Relaxed structures from a DFT study of an adlayer of ZrCp on Al-terminated D023-ZrAl3(110)

They can include metastable forms and reference structures, such as a clean host or a free molecule. Learned potentials proposed many of the starting structures, and made any amorphous part.

A slab (Al110C35H35Zr37), relaxed in rev-vdW-DF2 with the first 80 atoms held:
217
Lattice="16.5987 0 0 -7.5872 14.7631 0 0 0 27.5" pbc="T T F"
Al 8.299 0 6
Al 15.389 0.738 6
Al 5.881 1.476 6
Al 12.971 2.215 6
Al 3.462 2.953 6
Al 10.552 3.691 6
Al 1.044 4.429 6
Al 8.134 5.167 6
Al -1.375 5.905 6
Al 5.715 6.643 6
Al -3.794 7.382 6
Al 3.296 8.12 6
Al 10.386 8.858 6
Al 0.878 9.596 6
Al 7.968 10.334 6
Al -1.541 11.072 6
Al 5.549 11.81 6
Al -3.959 12.549 6
Al 3.131 13.287 6
Al -6.378 14.025 6
Al 3.546 0.37 7.417
Zr 10.692 1.2 7.417
Zr 1.07 1.753 7.417
Al 8.216 2.583 7.417
Al -1.292 3.323 7.417
Zr 5.854 4.153 7.417
Zr 12.831 4.705 7.417
Al 3.379 5.535 7.417
Al 10.47 6.275 7.417
Zr 1.017 7.105 7.417
Zr 7.994 7.658 7.417
Al -1.458 8.488 7.417
Al 5.633 9.228 7.417
Zr -3.82 10.058 7.417
Zr 3.157 10.611 7.417
Al 10.303 11.441 7.417
Al 0.796 12.181 7.417
Zr 7.942 13.011 7.417
Zr -1.68 13.563 7.417
Al 5.466 14.393 7.417
Al 8.299 0 8.834
Al 15.389 0.738 8.834
Al 5.881 1.476 8.834
Al 12.971 2.215 8.834
Al 3.462 2.953 8.834
Al 10.552 3.691 8.834
Al 1.044 4.429 8.834
Al 8.134 5.167 8.834
Al -1.375 5.905 8.834
Al 5.715 6.643 8.834
Al -3.794 7.382 8.834
Al 3.296 8.12 8.834
Al 10.386 8.858 8.834
Al 0.878 9.596 8.834
Al 7.968 10.334 8.834
Al -1.541 11.072 8.834
Al 5.549 11.81 8.834
Al -3.959 12.549 8.834
Al 3.131 13.287 8.834
Al -6.378 14.025 8.834
Zr 3.488 0.276 10.25
Al 10.634 1.106 10.25
Al 1.127 1.846 10.25
Zr 8.273 2.676 10.25
Zr -1.349 3.229 10.25
Al 5.797 4.059 10.25
Al 12.889 4.799 10.25
Zr 3.436 5.629 10.25
Zr 10.413 6.182 10.25
Al 0.96 7.012 10.25
Al 8.051 7.752 10.25
Zr -1.401 8.582 10.25
Zr 5.576 9.134 10.25
Al -3.877 9.964 10.25
Al 3.214 10.704 10.25
Zr 10.36 11.534 10.25
Zr 0.738 12.087 10.25
Al 7.885 12.917 10.25
Al -1.623 13.657 10.25
Zr 5.523 14.487 10.25
Al 5.871 1.478 11.593
Al 3.457 2.956 11.561
Al 1.058 4.44 11.625
Al 5.557 11.826 11.64
Al 3.139 13.29 11.598
Al 15.385 0.732 11.713
Al 12.998 2.212 11.732
Al 10.556 3.707 11.72
Al 8.131 5.173 11.7
Al -1.378 5.897 11.669
Al 5.712 6.649 11.714
Al 12.803 7.377 11.674
Al 3.3 8.108 11.708
Al 10.39 8.849 11.673
Al 0.88 9.603 11.698
Al 7.968 10.324 11.673
Al -1.54 11.063 11.715
Al -3.972 12.545 11.723
Al -6.373 14.023 11.707
Al 0.72 14.755 11.688
Zr 10.714 1.219 13.035
Al -1.289 3.337 13.049
Al 5.663 9.227 13.043
Zr 1.073 1.761 13.064
Al 8.247 2.615 13.08
Zr 5.857 4.154 13.072
Zr 12.82 4.69 13.131
Al 10.482 6.28 13.083
Zr 1.013 7.127 13.079
Zr 8.002 7.635 13.12
Al -1.488 8.455 13.056
Zr -3.819 10.057 13.113
Zr 3.178 10.603 13.064
Al 10.283 11.389 13.061
Zr 7.956 13.013 13.091
Zr -1.689 13.546 13.056
Al 0.759 12.135 13.333
Al 3.511 0.305 13.365
Al 3.401 5.595 13.369
Al 5.501 14.43 13.404
Al 3.46 2.945 14.198
Al 5.898 1.475 14.251
Al 1.045 4.414 14.327
Al 3.102 13.195 14.284
Al 5.551 11.748 14.373
Al -1.346 5.925 14.457
Al -3.792 7.378 14.457
Al 10.405 8.845 14.457
Al 7.97 10.346 14.468
Al 0.7 14.75 14.511
Al 15.416 0.764 14.602
Al 8.076 5.142 14.636
Al 5.681 6.63 14.621
Al 3.29 8.118 14.594
Al 0.907 9.622 14.566
Al -1.5 11.128 14.615
Al -3.916 12.587 14.639
Al -6.369 14.015 14.58
Al 13.025 2.199 14.705
Al 10.595 3.567 14.798
Zr -1.148 3.315 15.85
Zr 5.567 9.187 15.844
Zr 8.069 2.549 15.92
Zr 10.433 6.227 15.891
Zr -1.325 8.598 15.856
Zr 10.367 11.504 15.864
Zr 10.72 0.681 16.015
H 5.132 3.485 16.866
H 5.887 14.191 16.906
H 3.832 12.458 17
H 5.634 0.849 17.235
C 6.01 3.058 17.343
H 13.139 5.519 17.349
H 1.1 1.623 17.379
C 3.831 13.461 17.418
C 4.929 14.366 17.396
C 6.287 1.674 17.514
H 1.412 4.297 17.504
H 1.272 9.588 17.49
H 12.326 8.068 17.601
C 0.332 2.34 17.661
C 0.489 3.752 17.692
C 12.155 5.842 17.683
C 0.25 9.27 17.688
H -0.881 11.21 17.709
H -5.68 14.119 17.707
C 11.724 7.191 17.811
H 3.311 7.924 17.794
C -0.883 10.128 17.817
C -5.95 13.075 17.841
H 8.41 13.123 17.819
C 7.093 3.793 17.882
H 7.168 4.876 17.891
H 5.746 6.764 17.919
C 5.547 7.833 17.939
C 4.261 8.446 17.875
C 9.332 12.553 17.929
C -1.002 2.029 18.032
H 11.07 3.908 17.977
C 11.059 4.995 17.991
H 0.465 7.059 17.969
C -0.172 7.942 17.978
C 4.439 9.847 18.02
H 3.645 10.59 18.027
C -5.036 11.996 18.004
H -3.951 12.079 18.024
C 12.132 0.777 18.099
H 15.175 1.03 18.12
C -0.76 4.319 18.081
C 6.51 8.865 18.121
C 2.764 14.085 18.119
C 7.545 1.555 18.169
H -0.963 5.372 18.236
C 10.359 7.179 18.197
H 7.583 8.709 18.205
C -1.994 9.325 18.187
C 5.825 10.112 18.172
C 10.802 10.806 18.201
C 9.422 11.156 18.155
H 12.752 1.652 18.264
C 14.918 3.252 18.289
C 9.941 5.824 18.308
C -1.559 7.978 18.291
H 8.584 10.481 18.282
H 6.272 11.095 18.307
H 1.788 13.641 18.306
C 8.047 2.867 18.396
H 9.74 8.055 18.377
H -3.001 9.692 18.376
H 11.201 9.816 18.4
H 8.001 0.625 18.488
C 10.793 0.606 18.543
H 13.89 3.367 18.624
H 8.964 5.491 18.638
H -2.181 7.136 18.583
H 8.97 3.122 18.909
H 10.226 1.316 19.138

A slab (Al110C35H35Zr37), relaxed in rev-vdW-DF2 with the first 80 atoms held:
217
Lattice="16.5987 0 0 -7.5872 14.7631 0 0 0 27.5" pbc="T T F"
Al 8.299 0 6
Al 15.389 0.738 6
Al 5.881 1.476 6
Al 12.971 2.215 6
Al 3.462 2.953 6
Al 10.552 3.691 6
Al 1.044 4.429 6
Al 8.134 5.167 6
Al -1.375 5.905 6
Al 5.715 6.643 6
Al -3.794 7.382 6
Al 3.296 8.12 6
Al 10.386 8.858 6
Al 0.878 9.596 6
Al 7.968 10.334 6
Al -1.541 11.072 6
Al 5.549 11.81 6
Al -3.959 12.549 6
Al 3.131 13.287 6
Al -6.378 14.025 6
Al 3.546 0.37 7.417
Zr 10.692 1.2 7.417
Zr 1.07 1.753 7.417
Al 8.216 2.583 7.417
Al -1.292 3.323 7.417
Zr 5.854 4.153 7.417
Zr 12.831 4.705 7.417
Al 3.379 5.535 7.417
Al 10.47 6.275 7.417
Zr 1.017 7.105 7.417
Zr 7.994 7.658 7.417
Al -1.458 8.488 7.417
Al 5.633 9.228 7.417
Zr -3.82 10.058 7.417
Zr 3.157 10.611 7.417
Al 10.303 11.441 7.417
Al 0.796 12.181 7.417
Zr 7.942 13.011 7.417
Zr -1.68 13.563 7.417
Al 5.466 14.393 7.417
Al 8.299 0 8.834
Al 15.389 0.738 8.834
Al 5.881 1.476 8.834
Al 12.971 2.215 8.834
Al 3.462 2.953 8.834
Al 10.552 3.691 8.834
Al 1.044 4.429 8.834
Al 8.134 5.167 8.834
Al -1.375 5.905 8.834
Al 5.715 6.643 8.834
Al -3.794 7.382 8.834
Al 3.296 8.12 8.834
Al 10.386 8.858 8.834
Al 0.878 9.596 8.834
Al 7.968 10.334 8.834
Al -1.541 11.072 8.834
Al 5.549 11.81 8.834
Al -3.959 12.549 8.834
Al 3.131 13.287 8.834
Al -6.378 14.025 8.834
Zr 3.488 0.276 10.25
Al 10.634 1.106 10.25
Al 1.127 1.846 10.25
Zr 8.273 2.676 10.25
Zr -1.349 3.229 10.25
Al 5.797 4.059 10.25
Al 12.889 4.799 10.25
Zr 3.436 5.629 10.25
Zr 10.413 6.182 10.25
Al 0.96 7.012 10.25
Al 8.051 7.752 10.25
Zr -1.401 8.582 10.25
Zr 5.576 9.134 10.25
Al -3.877 9.964 10.25
Al 3.214 10.704 10.25
Zr 10.36 11.534 10.25
Zr 0.738 12.087 10.25
Al 7.885 12.917 10.25
Al -1.623 13.657 10.25
Zr 5.523 14.487 10.25
Al 5.872 1.478 11.607
Al 3.463 2.944 11.562
Al 1.051 4.43 11.619
Al 7.955 10.326 11.64
Al 5.553 11.815 11.629
Al 3.12 13.292 11.615
Al 0.713 14.758 11.642
Al 15.394 0.728 11.695
Al 12.967 2.222 11.711
Al 10.563 3.69 11.702
Al 8.147 5.161 11.723
Al -1.376 5.883 11.687
Al 5.701 6.654 11.709
Al 12.797 7.371 11.675
Al 3.295 8.113 11.705
Al 10.393 8.846 11.688
Al 0.871 9.605 11.703
Al -1.543 11.06 11.718
Al -3.972 12.538 11.714
Al -6.374 14.017 11.703
Al 8.237 2.616 13.04
Zr 3.155 10.615 13.036
Zr 10.691 1.207 13.119
Zr 1.052 1.747 13.08
Al -1.325 3.287 13.072
Zr 5.867 4.156 13.089
Zr 12.822 4.675 13.139
Al 10.466 6.241 13.122
Zr 0.99 7.113 13.075
Zr 8 7.653 13.059
Al -1.496 8.446 13.055
Zr -3.829 10.042 13.113
Al 10.293 11.402 13.067
Zr 7.937 13.007 13.099
Zr -1.703 13.542 13.056
Al 5.502 14.459 13.055
Al 3.511 0.318 13.346
Al 3.395 5.609 13.403
Al 5.633 9.236 13.365
Al 0.782 12.173 13.363
Al 3.448 2.968 14.2
Al 5.872 1.489 14.285
Al 1.018 4.403 14.306
Al 5.528 11.853 14.348
Al 3.162 13.304 14.302
Al 8.281 0.03 14.357
Al -3.781 7.374 14.445
Al 7.997 10.432 14.396
Al -1.345 5.891 14.5
Al 5.67 6.693 14.52
Al 3.321 8.141 14.491
Al 10.506 3.663 14.633
Al 10.406 8.826 14.562
Al 0.926 9.626 14.569
Al -1.512 11.122 14.623
Al -3.955 12.564 14.575
Al -6.353 14.033 14.567
Al 15.447 0.67 14.667
Al 12.932 2.23 14.726
Al 7.994 5.253 14.826
Zr 8.061 2.54 15.835
Zr -1.312 8.579 15.849
Zr -1.135 3.203 15.874
Zr 10.308 11.526 15.899
Zr 5.398 14.338 15.85
Zr 10.46 6.171 15.978
Zr 7.943 8.174 16.076
H 4.935 9.162 16.61
H 13.332 5.492 17.062
C 5.761 8.813 17.229
H 2.665 13.284 17.178
H 6.021 0.443 17.26
H 1.417 1.816 17.264
H 1.43 4.515 17.327
H 5.283 3.038 17.379
H 5.388 6.602 17.376
H 1.331 9.523 17.445
C 12.375 5.709 17.533
C 3.647 13.636 17.486
H -4.625 13.859 17.466
C 6.655 1.278 17.552
C 0.594 2.451 17.586
C 6.263 2.64 17.632
C 0.588 3.873 17.581
C 6.023 7.46 17.596
H 4.818 11.733 17.634
H 10.933 1.083 17.737
H 11.461 3.682 17.731
H 12.399 7.939 17.696
C 0.318 9.184 17.651
H 6.845 10.706 17.672
H -3.668 11.362 17.703
C 4.787 12.813 17.736
C -5.21 12.975 17.709
C 11.579 0.213 17.827
H 0.57 6.967 17.827
C 6.769 9.629 17.792
H -0.831 11.107 17.809
C 8.018 1.188 17.943
C 11.378 4.758 17.867
C 11.879 7.001 17.861
C -0.077 7.838 17.898
C -0.82 10.021 17.863
C -4.704 11.655 17.853
H 9.324 13.796 17.942
H 8.596 0.271 18.021
C -0.667 2.005 18.05
C -0.688 4.304 18.044
C -6.603 12.941 17.972
C 7.377 3.398 18.069
H 15.633 0.967 18.163
H 7.378 4.472 18.228
H -0.996 5.331 18.194
C -1.905 9.186 18.24
C 10.816 10.802 18.218
C 5.828 13.651 18.232
C 12.918 0.217 18.293
C 8.473 2.5 18.266
C -1.469 3.148 18.33
C -1.45 7.843 18.266
C 9.636 11.604 18.291
C 10.262 5.463 18.397
C 10.574 6.85 18.399
C 7.205 7.444 18.385
H 10.886 9.737 18.426
H -2.058 6.988 18.545
C 7.669 8.784 18.498
H -2.906 9.518 18.502
H 6.824 13.328 18.529
H 13.463 1.089 18.637
H 8.649 11.274 18.596
H 9.453 2.755 18.659
H 14.116 3.157 18.726
H 9.348 5.02 18.775
H 9.959 7.64 18.812
H 7.647 6.575 18.864
H 8.534 9.114 19.067

A slab (Al110C35H35Zr37), relaxed in rev-vdW-DF2 with the first 80 atoms held:
217
Lattice="16.5987 0 0 -7.5872 14.7631 0 0 0 27.5" pbc="T T F"
Al 8.299 0 6
Al 15.389 0.738 6
Al 5.881 1.476 6
Al 12.971 2.215 6
Al 3.462 2.953 6
Al 10.552 3.691 6
Al 1.044 4.429 6
Al 8.134 5.167 6
Al -1.375 5.905 6
Al 5.715 6.643 6
Al -3.794 7.382 6
Al 3.296 8.12 6
Al 10.386 8.858 6
Al 0.878 9.596 6
Al 7.968 10.334 6
Al -1.541 11.072 6
Al 5.549 11.81 6
Al -3.959 12.549 6
Al 3.131 13.287 6
Al -6.378 14.025 6
Al 3.546 0.37 7.417
Zr 10.692 1.2 7.417
Zr 1.07 1.753 7.417
Al 8.216 2.583 7.417
Al -1.292 3.323 7.417
Zr 5.854 4.153 7.417
Zr 12.831 4.705 7.417
Al 3.379 5.535 7.417
Al 10.47 6.275 7.417
Zr 1.017 7.105 7.417
Zr 7.994 7.658 7.417
Al -1.458 8.488 7.417
Al 5.633 9.228 7.417
Zr -3.82 10.058 7.417
Zr 3.157 10.611 7.417
Al 10.303 11.441 7.417
Al 0.796 12.181 7.417
Zr 7.942 13.011 7.417
Zr -1.68 13.563 7.417
Al 5.466 14.393 7.417
Al 8.299 0 8.834
Al 15.389 0.738 8.834
Al 5.881 1.476 8.834
Al 12.971 2.215 8.834
Al 3.462 2.953 8.834
Al 10.552 3.691 8.834
Al 1.044 4.429 8.834
Al 8.134 5.167 8.834
Al -1.375 5.905 8.834
Al 5.715 6.643 8.834
Al -3.794 7.382 8.834
Al 3.296 8.12 8.834
Al 10.386 8.858 8.834
Al 0.878 9.596 8.834
Al 7.968 10.334 8.834
Al -1.541 11.072 8.834
Al 5.549 11.81 8.834
Al -3.959 12.549 8.834
Al 3.131 13.287 8.834
Al -6.378 14.025 8.834
Zr 3.488 0.276 10.25
Al 10.634 1.106 10.25
Al 1.127 1.846 10.25
Zr 8.273 2.676 10.25
Zr -1.349 3.229 10.25
Al 5.797 4.059 10.25
Al 12.889 4.799 10.25
Zr 3.436 5.629 10.25
Zr 10.413 6.182 10.25
Al 0.96 7.012 10.25
Al 8.051 7.752 10.25
Zr -1.401 8.582 10.25
Zr 5.576 9.134 10.25
Al -3.877 9.964 10.25
Al 3.214 10.704 10.25
Zr 10.36 11.534 10.25
Zr 0.738 12.087 10.25
Al 7.885 12.917 10.25
Al -1.623 13.657 10.25
Zr 5.523 14.487 10.25
Al 5.875 1.483 11.646
Al 3.464 2.945 11.623
Al 5.547 11.819 11.619
Al 3.127 13.282 11.566
Al 0.714 14.756 11.606
Al 15.379 0.737 11.712
Al 12.975 2.219 11.7
Al 10.559 3.694 11.712
Al 1.052 4.437 11.672
Al 8.13 5.174 11.709
Al -1.383 5.901 11.68
Al 5.725 6.642 11.709
Al 12.793 7.376 11.664
Al 3.283 8.116 11.707
Al 10.392 8.846 11.679
Al 0.87 9.591 11.704
Al 7.955 10.322 11.687
Al -1.532 11.062 11.73
Al -3.968 12.544 11.714
Al -6.372 14.036 11.699
Zr -1.692 13.554 13.049
Zr 10.695 1.198 13.08
Zr 1.049 1.765 13.077
Al 8.246 2.629 13.052
Al -1.284 3.368 13.057
Zr 5.859 4.163 13.12
Zr 12.81 4.697 13.118
Al 3.399 5.588 13.07
Al 10.456 6.262 13.094
Zr 1.014 7.106 13.115
Zr 7.985 7.639 13.136
Al -1.49 8.442 13.058
Al 5.615 9.183 13.071
Zr -3.813 10.052 13.114
Zr 3.151 10.593 13.086
Al 10.289 11.39 13.054
Zr 7.966 13.002 13.079
Al 0.751 12.13 13.348
Al 3.543 0.386 13.359
Al 5.51 14.415 13.358
Al 3.133 13.27 14.206
Al 8.311 0.004 14.279
Al 3.447 3.017 14.32
Al 5.542 11.765 14.304
Al 5.918 1.492 14.367
Al 12.767 7.37 14.43
Al 1.035 4.42 14.453
Al -1.39 5.898 14.491
Al 10.379 8.866 14.46
Al 7.961 10.356 14.488
Al -6.358 14.062 14.548
Al 15.393 0.701 14.596
Al 12.995 2.157 14.557
Al 0.816 9.625 14.577
Al -3.924 12.621 14.591
Al 10.621 3.588 14.722
Al 8.108 5.142 14.675
Al 5.752 6.642 14.684
Al 3.2 8.168 14.695
Al -1.533 11.157 14.671
Zr -1.504 8.57 15.847
Zr 10.362 11.626 15.848
Zr 8.267 2.423 15.851
Zr -1.332 3.182 15.855
Zr 3.426 5.504 15.874
Zr 10.43 6.226 15.91
Zr 5.501 9.314 15.874
H 8.646 8.451 17.236
H 10.033 0.155 17.313
H 3.438 2.634 17.312
H 5.627 12.223 17.261
H -0.201 14.39 17.262
H 3.235 10.982 17.425
H -6.533 14.416 17.449
H 12.781 1.971 17.52
H 5.747 4.042 17.471
H 0.396 6.663 17.459
C 7.847 0.568 17.555
C 9.239 0.841 17.599
C 3.537 3.682 17.587
C 9.314 7.682 17.62
H 11.293 8.724 17.649
H 1.104 9.266 17.587
C 5.462 11.186 17.55
H -4.08 13.283 17.603
C 13.764 2.396 17.712
C 4.755 4.408 17.72
C -0.257 7.49 17.728
C 0.104 8.867 17.744
C 4.199 10.543 17.677
C -5.029 12.774 17.748
C -6.324 13.367 17.655
H 15.091 0.587 17.766
C 14.982 1.666 17.844
C 10.712 7.825 17.833
H 13.318 4.571 17.927
H 7.949 5.93 17.877
C 8.953 6.344 17.93
C 7.157 1.733 17.986
C 14.046 3.765 17.973
H 1.42 4.298 17.982
C 2.472 4.555 17.959
C 6.464 10.257 17.953
H 7.529 10.447 17.997
C 9.314 12.375 18
H 8.237 12.526 18.042
H 6.08 1.825 18.098
C 9.419 2.171 18.051
H -2.209 6.475 18.11
C -1.633 7.392 18.059
C -1.059 9.623 18.081
C -5.201 11.423 18.148
C -0.591 2.589 18.186
H 10.379 2.653 18.208
C 4.447 5.712 18.176
C 4.416 9.228 18.155
H -1.106 10.701 18.21
C 8.126 2.733 18.295
C -1.169 3.886 18.271
C 10.136 5.655 18.334
C 3.037 5.813 18.32
C 11.216 6.577 18.276
C -2.128 8.704 18.274
C 5.818 9.044 18.324
H -4.395 10.711 18.311
C 10.01 11.174 18.309
H 0.451 2.337 18.372
H 5.17 6.498 18.365
H 3.642 8.493 18.353
H -0.653 4.803 18.541
H 12.248 6.371 18.547
H -3.15 8.954 18.553
H 9.572 10.237 18.644
H 7.919 3.716 18.712
H 10.196 4.63 18.684
H 2.482 6.675 18.683
H 6.321 8.162 18.716

A slab (Al110C35H35Zr37), relaxed in rev-vdW-DF2 with the first 80 atoms held:
217
Lattice="16.5987 0 0 -7.5872 14.7631 0 0 0 27.5" pbc="T T F"
Al 8.299 0 6
Al 15.389 0.738 6
Al 5.881 1.476 6
Al 12.971 2.215 6
Al 3.462 2.953 6
Al 10.552 3.691 6
Al 1.044 4.429 6
Al 8.134 5.167 6
Al -1.375 5.905 6
Al 5.715 6.643 6
Al -3.794 7.382 6
Al 3.296 8.12 6
Al 10.386 8.858 6
Al 0.878 9.596 6
Al 7.968 10.334 6
Al -1.541 11.072 6
Al 5.549 11.81 6
Al -3.959 12.549 6
Al 3.131 13.287 6
Al -6.378 14.025 6
Al 3.546 0.37 7.417
Zr 10.692 1.2 7.417
Zr 1.07 1.753 7.417
Al 8.216 2.583 7.417
Al -1.292 3.323 7.417
Zr 5.854 4.153 7.417
Zr 12.831 4.705 7.417
Al 3.379 5.535 7.417
Al 10.47 6.275 7.417
Zr 1.017 7.105 7.417
Zr 7.994 7.658 7.417
Al -1.458 8.488 7.417
Al 5.633 9.228 7.417
Zr -3.82 10.058 7.417
Zr 3.157 10.611 7.417
Al 10.303 11.441 7.417
Al 0.796 12.181 7.417
Zr 7.942 13.011 7.417
Zr -1.68 13.563 7.417
Al 5.466 14.393 7.417
Al 8.299 0 8.834
Al 15.389 0.738 8.834
Al 5.881 1.476 8.834
Al 12.971 2.215 8.834
Al 3.462 2.953 8.834
Al 10.552 3.691 8.834
Al 1.044 4.429 8.834
Al 8.134 5.167 8.834
Al -1.375 5.905 8.834
Al 5.715 6.643 8.834
Al -3.794 7.382 8.834
Al 3.296 8.12 8.834
Al 10.386 8.858 8.834
Al 0.878 9.596 8.834
Al 7.968 10.334 8.834
Al -1.541 11.072 8.834
Al 5.549 11.81 8.834
Al -3.959 12.549 8.834
Al 3.131 13.287 8.834
Al -6.378 14.025 8.834
Zr 3.488 0.276 10.25
Al 10.634 1.106 10.25
Al 1.127 1.846 10.25
Zr 8.273 2.676 10.25
Zr -1.349 3.229 10.25
Al 5.797 4.059 10.25
Al 12.889 4.799 10.25
Zr 3.436 5.629 10.25
Zr 10.413 6.182 10.25
Al 0.96 7.012 10.25
Al 8.051 7.752 10.25
Zr -1.401 8.582 10.25
Zr 5.576 9.134 10.25
Al -3.877 9.964 10.25
Al 3.214 10.704 10.25
Zr 10.36 11.534 10.25
Zr 0.738 12.087 10.25
Al 7.885 12.917 10.25
Al -1.623 13.657 10.25
Zr 5.523 14.487 10.25
Al 5.874 1.483 11.643
Al 3.463 2.945 11.617
Al 5.549 11.819 11.616
Al 3.127 13.283 11.565
Al 0.714 14.758 11.602
Al 15.379 0.737 11.714
Al 12.978 2.217 11.708
Al 10.561 3.693 11.712
Al 1.052 4.438 11.669
Al 8.129 5.174 11.711
Al -1.382 5.903 11.681
Al 5.725 6.643 11.709
Al 12.794 7.377 11.67
Al 3.283 8.117 11.705
Al 10.39 8.846 11.681
Al 0.87 9.591 11.702
Al 7.954 10.321 11.686
Al -1.536 11.061 11.725
Al -3.972 12.544 11.718
Al -6.372 14.034 11.702
Zr -1.695 13.552 13.049
Zr 10.696 1.2 13.083
Zr 1.049 1.762 13.076
Al 8.245 2.633 13.054
Al -1.283 3.369 13.058
Zr 5.854 4.16 13.115
Zr 12.812 4.698 13.122
Al 3.396 5.586 13.068
Al 10.457 6.262 13.086
Zr 1.015 7.108 13.115
Zr 7.983 7.636 13.144
Al -1.489 8.444 13.061
Al 5.616 9.186 13.071
Zr -3.817 10.051 13.116
Zr 3.154 10.597 13.079
Al 10.283 11.384 13.057
Zr 7.964 13.005 13.079
Al 0.756 12.136 13.343
Al 3.536 0.374 13.365
Al 5.515 14.426 13.363
Al 3.139 13.277 14.204
Al 8.308 0.005 14.272
Al 3.445 3.014 14.303
Al 5.542 11.769 14.297
Al 5.912 1.488 14.357
Al 1.043 4.417 14.444
Al 12.78 7.374 14.444
Al -1.386 5.908 14.494
Al 10.378 8.857 14.471
Al 7.949 10.357 14.488
Al 15.397 0.713 14.605
Al 13 2.165 14.581
Al 0.839 9.638 14.571
Al -1.531 11.149 14.641
Al -3.932 12.613 14.608
Al -6.364 14.053 14.562
Al 10.614 3.583 14.72
Al 8.085 5.134 14.688
Al 5.74 6.638 14.679
Al 3.202 8.169 14.684
Zr 8.246 2.407 15.851
Zr -1.305 3.215 15.857
Zr 3.424 5.505 15.876
Zr 10.43 6.205 15.888
Zr -1.453 8.595 15.855
Zr 5.477 9.316 15.877
Zr 10.337 11.597 15.852
H 5.375 3.345 17.127
H 0.355 14.163 17.053
H 3.378 11.385 17.176
C 8.099 0.419 17.403
H 2.766 2.76 17.404
H 5.956 12.142 17.352
H 10.331 0.589 17.492
C 4.617 4.012 17.527
C 4.198 10.769 17.536
H -6.641 14.328 17.52
C 3.234 3.712 17.648
H 11.004 8.749 17.642
C 5.562 11.159 17.605
C 9.354 1.028 17.683
H 6.003 1.137 17.746
H 12.926 2.031 17.686
H 0.848 9.982 17.658
H -4.181 13.223 17.714
C -6.426 13.278 17.707
H 15.26 0.675 17.842
C 7.072 1.338 17.772
C 13.913 2.469 17.819
H 0.742 7.287 17.757
H 8.467 7.833 17.777
C -0.046 9.381 17.804
C -5.127 12.698 17.822
C 15.145 1.755 17.899
C 4.825 5.35 17.945
C 9.371 7.245 17.93
C 10.705 7.728 17.851
C -0.099 7.964 17.899
C 14.196 3.848 18.023
H 13.467 4.653 18
H 5.783 5.863 17.97
C 11.58 6.627 18.042
H 12.663 6.672 18.033
H 3.172 8.859 18.045
C 4.095 9.428 17.977
C -1.366 9.885 17.997
H -1.651 10.934 18.028
C 9.215 12.263 17.991
H 8.136 12.392 18.005
C 2.581 4.872 18.141
C 6.309 10.052 18.096
C 9.109 2.312 18.223
C -0.418 2.697 18.151
C -1.007 3.987 18.232
C 10.789 5.46 18.236
C 9.418 5.848 18.172
C -1.441 7.587 18.157
C -2.227 8.77 18.216
C -5.291 11.333 18.174
H 0.637 2.467 18.28
C 7.701 2.514 18.279
H 8.559 5.194 18.282
C 3.559 5.891 18.327
H -1.804 6.573 18.29
C 5.404 8.974 18.325
H 7.377 10.039 18.285
H -4.483 10.626 18.341
C 9.918 11.063 18.284
H 11.177 4.466 18.436
H -0.486 4.92 18.424
H 1.522 4.961 18.359
H -3.292 8.811 18.427
H 9.866 3.014 18.554
H 9.479 10.112 18.572
H 7.191 3.381 18.693
H 5.659 8.006 18.748
H 3.379 6.873 18.753
